Q: What does MACE-MPA-0 (machine-learned potential) give for RbKCaO2 (I4mm)?
A: The volume is 26.3 Å³/atom.

Q: What does DFT (r2SCAN) give for KZrSbO5 (C2/c)?
A: The mean electron mass is 0.52 m_e.

Task: estimate the DFT (r2SCAN) result for LuRhPtAu (Pmmm) (on the lattice of ScRhPtAu).
Answer: mean distance to the nearest neighbour 2.803 Å and mean distance from the Lu site to its 12 nearest neighbours 2.827 Å

Q: What does HSEsol give for Nb5Ag (Cmmm) (-1.5% uniaxial strain along [100])?
A: The theoretical band gap is 0.00 eV.

Q: What does r²SCAN+D3(BJ)-ATM give for niobium oxyphosphate (P4/nmm) (remark: doubtful: it includes the strain energy of another functional's geometry)?
A: The energy of formation is -2.71 eV/atom.

Task: estimate the hybrid DFT (HSE06) result for AgSb (P21/m).
Answer: density of states within about 0.2 eV of the Fermi level 0.331 states/eV per atom and mean Fermi velocity 10.40 10⁵ m/s

Task: estimate the optB88-vdW result for NbVPd2 (P4/mmm).
Answer: energy of formation -0.26 eV/atom

Q: What does PET-MAD-S 1.6 (machine-learned potential) give for ScSbV2O8 (P2)?
A: The volume is 19.1 Å³/atom.

Q: What does HSE06+BSE give for boron nitride (Fmm2) ((010) biaxial strain, ε∥ = +2%, ε⊥ = 0)?
A: The binding energy of the lowest direct exciton is 0.710 eV, the energy of the lowest bright exciton is 4.921 eV and the refractive index at 589 nm with excitons is 2.233.
As measured, unstrained BN (hBN, P63/mmc) has an exciton binding energy of 149 meV (single crystal, optical absorption and cathodoluminescence). As measured, unstrained BN (phase not stated) has a refractive index of 2.0727 (at 1.22364e+06 nm, at 245 GHz).

Task: estimate the hybrid DFT (HSE06) result for Ca3As2 (P-3m1).
Answer: theoretical band gap 1.43 eV

Task: estimate the rVV10 result for Bi2OSe2 (C2/m).
Answer: energy of formation -0.66 eV/atom

Q: What does DFT (LDA) give for L12 HfPt3?
A: The density of states within about 0.4 eV of the Fermi level is 0.143 states/eV per atom.

Task: estimate the DFT (r2SCAN) result for B4NP2As (Pm).
Answer: lowest optical phonon at the zone centre (negative if imaginary) 127.7 cm⁻¹

Task: estimate the DFT (PBEsol) result for ditungsten nitride (P63/mmc).
Answer: density of states within about 0.2 eV of the Fermi level 0.622 states/eV per atom, Drude plasma energy (mean over directions) 5.540 eV, Drude plasma energy (in the basal plane) 5.386 eV, Drude plasma energy (along c) 5.837 eV, resistivity times mean free path, ρλ (mean over directions) 8.010 10⁻¹⁶ Ω m² and resistivity times mean free path, ρλ (in the basal plane) 8.429 10⁻¹⁶ Ω m²

Q: What does WC give for yttrium niobate (Cmcm) (remark: doubtful)?
A: The hole mass (harmonic mean over directions) is 2.209 m_e.

Task: estimate the PET-MAD-S 1.6 (machine-learned potential) result for BaCa2PBi (P4mm).
Answer: volume 38.7 Å³/atom